Calculated properties

## Cs2PdF6 [P-3m1], at 10 GPa
DFT-PBEsol results
static dielectric constant: 5.1